DFT results

When a magnesium atom occupying a bismuth lattice site in Ba-Au-Bi compound BaAu₂Bi₄ (space group P4₂/mnm) (6.25% Mg) is calculated with DFT (r2SCAN), the a-axis length is 9.435 Å, the unit-cell parameter c is 4.661 Å, the average bond length at the dopant site (4 nearest neighbors) is 2.903 Å and the lattice volume change on a per-atom basis is -1.342 %.
When a gallium atom occupying a manganese lattice site (next to 4 Co and 4 Mn) in Mn-Co-Al compound Mn₂CoAl (space group F4̄3m) (1 in 16) is calculated with DFT (r2SCAN), the a-axis length is 5.906 Å, the average bond length at the dopant site (8 nearest neighbors) is 2.494 Å and the lattice volume change on a per-atom basis is -0.122 %.
When the Pd-In compound Pd₇In₃ (space group C2/m) is calculated with DFT (r2SCAN), the a-axis length is 14.48 Å, the b is 4.117 Å and the unit-cell parameter c is 5.669 Å.
We ran DFT (r2SCAN) on a tin atom occupying a phosphorus lattice site in Sr₂CaP₂O₈ (space group R3̄m) (1 in 8) and found that its a-axis length is 5.430 Å, its unit-cell parameter c is 19.59 Å, its average bond length at the dopant site (4 nearest neighbors) is 1.914 Å and its lattice volume change on a per-atom basis is 3.506 %.
We ran DFT (r2SCAN) on Ba3MgLa3Se8 (space group R-3m) and found that its a-axis length is 8.722 Å and its unit-cell parameter c is 22.59 Å.
We ran DFT (r2SCAN) on the francium rhodium fluoride FrRhF₆ (space group R3̄) and found that its a-axis length is 7.923 Å, its unit-cell parameter c is 8.094 Å, its theoretical density is 4.981 g cm⁻³, its mean nearest-neighbour (NN) spacing is 2.033 Å and its shortest interatomic distance is 1.869 Å.
When Pt substituting for Ir in TaIrGe (space group F-43m) (1 in 8) is calculated with DFT (r2SCAN), the a-axis length is 5.990 Å, the average bond length at the dopant site (8 nearest neighbors) is 2.620 Å and the lattice volume change on a per-atom basis is 0.297 %.
We ran DFT (r2SCAN) on a gallium atom occupying a silicon lattice site (site 2 of 2) in barium silicide (BaSi₂) (space group R3̄m) (1 in 16) and found that its a-axis length is 4.045 Å, its unit-cell parameter c is 33.89 Å, its average bond length at the dopant site (3 nearest neighbors) is 2.433 Å and its lattice volume change on a per-atom basis is 0.778 %.